Simulation summary

When monoclinic Na2ZrGeSe4 in P2/m (ion: Na, by: vacancy, directions: 1) is calculated with a learned potential (on structures that it relaxed and DFT didn't), the migration barrier for Na by vacancies, by a learned potential is 0.69 eV. We ran the learned potential PET-MAD (on structures that it relaxed and DFT didn't) on monoclinic Na2BiSbSe4 in P2/m (ion: Na, by: vacancy) and found that its migration barrier for Na by vacancies, by a learned potential is 0.77 eV. When olivine-type NaYGeO4 (ion: Na, by: vacancy, directions: 1) is calculated with a learned potential (on structures that it relaxed and DFT didn't), the migration barrier for Na by vacancies, by a learned potential is 0.44 eV. We ran the learned potential PET-MAD (on structures that it relaxed and DFT didn't) on tetragonal NaW2O6 in P4/mmm (ion: Na, by: vacancy) and found that its migration barrier for Na by vacancies, by a learned potential is 1.89 eV. We ran the learned potential PET-MAD (on structures that it relaxed and DFT didn't) on triclinic NaLuF4 (sodium lutetium fluoride) in P1 (ion: Na, by: vacancy) and found that its migration barrier for Na by vacancies, by a learned potential is 0.08 eV. When Na2TiF6 in Fddd (ion: Na, by: vacancy) is calculated with the learned potential PET-MAD (on structures that it relaxed and DFT didn't), the migration barrier for Na by vacancies, by a learned potential is 0.06 eV and the migration barrier for Na by vacancies in all three directions, by a learned potential is 0.18 eV. When trigonal Na5Y2Te4Cl3 in P3m1 (ion: Na, by: vacancy) is calculated with the learned potential PET-MAD (on structures that it relaxed and DFT didn't), the migration barrier for Na by vacancies, by a learned potential is 0.28 eV. When orthorhombic Na2CdS2 in Iba2 (ion: Na, by: vacancy, directions: 1) is calculated with a learned potential (on structures that it relaxed and DFT didn't), the migration barrier for Na by vacancies, by a learned potential is 0.06 eV. We ran the learned potential PET-MAD (on structures that it relaxed and DFT didn't) on cubic sodium selenoantimonate (ion: Na, by: vacancy) and found that its migration barrier for Na by vacancies, by a learned potential is 0.04 eV and its migration barrier for Na by vacancies in all three directions, by a learned potential is 0.04 eV. When tetragonal Na2BaSiO4 in I-42m (ion: Na, by: vacancy, directions: 1) is calculated with a learned potential (on structures that it relaxed and DFT didn't), the migration barrier for Na by vacancies, by a learned potential is 0.75 eV. We ran the learned potential PET-MAD (on structures that it relaxed and DFT didn't) on orthorhombic Na4LiF5 in Imm2 (ion: Na, by: vacancy) and found that its migration barrier for Na by vacancies, by a learned potential is 0.62 eV.